## rutile VO2, point defect F_O, 25% F-doped
PBEsol results
DOS near EF (about ±0.4 eV): 0.466 states/eV per atom
degree of spin polarisation around EF: 92.43 %
net spin magnetization integrated over the cell: 3 Bohr magnetons
maximum spin magnetic moment on a single atom: 1.220 Bohr magnetons